gaseous CoCp(CO)(NCMe), name: (acetonitrile)(carbonyl)(cyclopentadienyl)cobalt | B2GP-PLYP-D3(BJ)//ωB97X-D3(BJ) (remark: a ground state's spin is unsure) | electronic energy of the triplet relative to the singlet: 1.49 eV
beta-Ga2O3 (space group #12), Vac_O–Be_Ga center, charge +1, at a 4-fold site of Ga and a 3-fold site of O, Cs symmetry, atom: the defect's Be, with 3 O as neighbours | r²SCAN | single-atom (Einstein) wavenumber (stiffest axis, with all other atoms held): 818 cm-1 | single-atom (Einstein) wavenumber (middle axis, with all other atoms held): 789 cm-1 | single-atom (Einstein) wavenumber (softest axis, with all other atoms held): 479 cm-1
RuCp2 adsorbed on bare β-Si3N4(10-10), coverage 0.76 per nm², intact | r2SCAN+rVV10 | deformation energy of the surface: 0.94 eV | deformation energy of the adsorbate: 0.83 eV | interaction energy of the deformed adsorbate and surface: -3.71 eV | nonlocal dispersion term of the adsorption energy: -0.58 eV
ceria (CeO2) (space group #225), Ti_Ce | HSE (remark: a further charge may be stable; this method missed its lab check) | highest stable charge: 3 e
otherwise bare GaN(10-10), reaction B(C2H5)3(g) + NH2* → NH(B(C2H5)2)* + C2H6(g) (exchange with a surface group; the two bonds swap partners) at a surface Ga atom, a neighbouring N bears H, 1.32 nm² cell | HSE06-D3(BJ)//r2SCAN+rVV10 (remark: not checked against measurements) | adsorption energy before reaction (negative if bound): -1.88 eV | reaction energy (from the separated reactants to the separated products): -1.71 eV | reaction energy (from the separated reactants to the adsorbed products, before desorption): -2.21 eV | desorption energy of the gaseous product: 0.50 eV
4H-SiC, Pt_i, 4H polytype, charge -1, spin 1/2, about C1 symmetry, nucleus: Si with 4 C at 1.79 to 1.90 Å, 2.75 Å from the atom with the most spin | r2SCAN on HSE06 geometries (remark: the isotropic part lacks core polarization) | isotropic ²⁹Si hyperfine coupling a: -37.4 MHz | axial ²⁹Si hyperfine coupling b (A∥ = a + 2b): -0.51 MHz
V_O near the Al2O3/InP(001) interface (In-terminated InP), 2.5 Å into the amorphous Al2O3 from interface 1, the upper cation-terminated (001) face of InP against Al2O3, total charge +1, reaction: H in the O vacancy → the vacancy + H on a nearby anion | HISS + transition-state theory with a kT/h prefactor (remark: one path at one site in one model; not checked against measurements) | log10 of the zero-point-corrected forward rate per second (at 125 °C): -8.8 | log10 of the zero-point-corrected forward rate per second (at 400 °C): 0.3 | log10 of the zero-point-corrected reverse rate per second (at 125 °C): 9.5 | log10 of the zero-point-corrected reverse rate per second (at 400 °C): 11.1
cubic Al2Sc (space group #227), freestanding [110]-oriented nanowire, 0.8 nm in diameter,, 15 atoms per repeat, as Al10Sc5 | RPBE on rescaled r2SCAN geometries | density of states at the Fermi level: 0.643 states/(eV atom)
the reaction CHCHCHCHCHC* → CCHCHCHCHC* + H* on Al/Ru-terminated RuAl(110) | RPBE//rev-vdW-DF2 | activation barrier from the adsorbed reactant: 0.45 eV
dried amorphous SiO2, with strained, exposed Si and 1.4 free OH per nm², Hf atom (bonded to 10 C and 2 Cl, and to O of the surface) of intact adsorbed HfCp2Cl2, coverage 0.69 per nm² | HSE06 ΔSCF on r2SCAN+rVV10 geometries (remark: not checked against measurements; one small patch, and a learned potential made the glass; the surface is metastable, as it has a lower form; less sure for a transition metal in a compound) | core-level Hf 4f7/2 binding-energy shift (relative to Hf bonded to 2 Cl and 10 C in gaseous HfCp2Cl2): 0.91 eV
Pt adatom on Ag(110) | RPBE (remark: the same calculation in r2SCAN+rVV10 missed its lab check on metal adatoms; the adatom is metastable, as it's lower once it enters or rearranges the surface) | adsorption energy from the free atom (negative if bound): -4.003 eV
clean (0001) face of α-phase Al2O3, band of the Al-O stretch of O bonded to three Al and Hf (mixed with the motion of the slab's own bonds; antisymmetric Al-O stretch of O bonded to two Al and Hf; one mode per cell) at the reacting site before the step HfCl3* → HfCl2* + Cl* (earlier: HfCl4 dissociates at its bond to Cl), 1.4 nm² cell | r2SCAN+rVV10 (remark: such values missed their lab check in r2SCAN+rVV10; other bonds also changed, which the equation doesn't show; less sure, as it couples to atoms that were held) | harmonic wavenumber: 696 cm-1
zinc-blende GaAs (space group F-43m), Re on Ga's site, charge 0 | r²SCAN | Bader charge of As (mean over 4 atoms 2.4 Å from the defect's centre): -0.55 e | Bader charge of Ga (mean over 11 atoms 4.0 Å from the defect's centre): 0.64 e
amorphous In2O3, O atom (bonded to 4 In; 3.62 Å from the defect) at interstitial H (charge -1; as H on metal; nearest metals In at 1.9 Å, In at 2.1 Å, In at 2.9 Å, In at 3.3 Å and In at 3.4 Å) | r²SCAN (remark: such values missed their lab check; a learned potential made the glass; usually not the lowest form at this charge) | quadrupole coupling C_Q of ¹⁷O: 2.88 MHz | field-gradient asymmetry η: 0.64
HF/H3PO4-induced Si–N scission in Si(CH2SiH3)(OH)2-NHSiH3 (a cluster mimicking SiCN) in aqueous medium, 3 further explicit waters, etchant at 1 mol/L, its parts already together, associative path | ωB97M-V/C-PCM//B3LYP-D4 (remark: this method missed its lab check) | Gibbs energy of the reactant complex relative to the separated reactants (25 °C): 32.7 kJ/mol | Gibbs energy of the first transition state relative to the separated reactants (Si-F forms and H transfer, 25 °C): 52.9 kJ/mol | Gibbs energy of the intermediate relative to the separated reactants (adduct, 25 °C): -0.2 kJ/mol | Gibbs energy of the second transition state relative to the separated reactants (Si-N breaks, 25 °C): 2.1 kJ/mol | Gibbs energy of the product complex relative to the separated reactants (25 °C): -52.1 kJ/mol
Hf0.5Zr0.5O2 in the monoclinic P21/c phase, Sc substituting on 6.25% of cation sites and H on 3.12% of anion sites, stress-free, one quasi-random Hf15Zr15Sc2O62H2 cell | r²SCAN | mean static permittivity (at fixed strain): 18.3 | lowest principal static permittivity (at fixed strain): 15.4 | middle principal static permittivity (at fixed strain): 19.1 | highest principal static permittivity (at fixed strain): 20.4
a-In-Zn-O (cation ratio In:Zn = 1:1), Zn atom (bonded to 5 O at 2.00 to 2.32 Å), defect-free, quenched sample 6 | LAK on r2SCAN geometries (remark: such values missed their lab check; a learned potential made the glass) | quadrupole coupling C_Q of ⁶⁷Zn: -18.0 MHz
thermal ALD of TiSi2 on Si-terminated C54-TiSi2(111) from Ti(N(CH3)2)4, then SiCl4, then H2, doses: 10 Pa for 2 s then 100 Pa for 10 s then 100 Pa for 10 s, with 5 s purges | a mean-field microkinetic model on optB88-vdW//rev-vdW-DF2 (worse than guessing on published processes) (remark: this model missed its lab check; growth from the precursor alone may be false; the model has no sink for the precursor's carbon, so any that stays limits growth; saturation is unsure, as dense layers rebuild the surface; no growth of TiSi2, with solid TiN favoured; that may be false, as this functional puts deposition too far uphill; the precursor alone deposits more if its residues can form a compound) | net Ti growth per cycle (400 °C): 0.0052 atoms/nm²
aqueous Mo-O scission with F⁻ as the etching species (MoO2(OH)-OMoO2OH cluster for MoO3), 2 further explicit waters, etchant at 1 mol/L, an alternative to the lowest path found, a path on which the metal first binds the new group | ωB97M-V/C-PCM//B3LYP-D4 (remark: this method missed its lab check; the metal has fewer neighbors than in many solids, so may react far more easily than its film; the metal may hold too few waters; ωB97M-V's barriers on metals are below measured ones; forms with a further bridge, which can be much lower, were left out) | Gibbs energy barrier at 25 °C (largest rise from the reactants or any minimum reached first): 54.9 kJ/mol
a-Ga-Zn-O (cation ratio Ga:Zn = 1:2), Ga atom (neighbours O at 1.87, 1.89, 1.95 and 2.12 Å; H at 1.73 Å; nearest metal Zn at 2.69 Å; 1.73 Å from the defect) at an O vacancy holding one H (charge +1; as H on metal; the missing O was bonded to 2 Ga and 1 Zn; nearest metals Zn at 1.9 Å, Ga at 2.0 Å, Ga at 2.4 Å, Zn at 3.2 Å and Ga at 3.3 Å) | HSE06 on r2SCAN geometries (remark: such values missed their lab check; a learned potential made the glass) | quadrupole coupling C_Q of ⁷¹Ga: -25.9 MHz | field-gradient asymmetry η: 0.48
reaction AlH3(N(CH3)3)* → AlH2(N(CH3)3)* + H* on Al/Rh-terminated RhAl(110) precovered with 5.9 Cl per nm², 1.01 nm² cell | r2SCAN+rVV10//rev-vdW-DF2 (remark: the same calculation in rev-vdW-DF2 missed its lab check on clean surfaces' barriers; the layer rearranges into a higher form than its reference, and a lower one may exist) | activation barrier from the adsorbed reactant: 0.21 eV | energy of the transition state relative to the gas-phase reactant: -2.98 eV | energy of the transition state less that on the clean surface, both relative to the gas: 0.57 eV
a-Ni54Al36O10, melt-quenched | GGA-PBEsol (remark: its elements have begun to separate, so it may depend on the cell's size; a learned potential made the glass) | shortest distance from O to the nearest O: 2.42 Å | shortest distance from O to the nearest Al: 1.71 Å | shortest distance from O to the nearest Ni: 1.87 Å | shortest distance from Al to the nearest Al: 2.56 Å | shortest distance from Al to the nearest Ni: 2.24 Å | shortest distance from Ni to the nearest Ni: 2.26 Å
clean wurtzite ZnO(10-10), surface O atom (bonded to 2 Zn, and to Si of the adsorbate; level with the adsorbate-free surface's top heavy atom) beside reacted Si2H6 (split into H4Si2 (on O and Zn) and 2 × H (on Zn)), coverage 0.75 per nm² | HSE06 ΔSCF on r2SCAN+rVV10 geometries (remark: its lab check passed, but had no case like this; other products may be lower) | core-level O 1s binding energy (from the vacuum level of the adsorbate-free surface, calibrated to one measured line): 536.53 eV | core-level O 1s binding-energy shift (relative to the substrate's own line): 1.16 eV
step MoO2Br2* + Si* → MoO2Br* + SiBr* on Si-terminated Mo3Si(110) at a pre-existing Si coverage of 17.7 per nm², 1.35 nm² cell | r2SCAN+rVV10//rev-vdW-DF2 (remark: this method puts whole depositions too far uphill; the surface itself rearranges; an adsorbed state may be short-lived; the search may have missed a lower arrangement of the layer) | reaction energy (each species adsorbed separately): -0.81 eV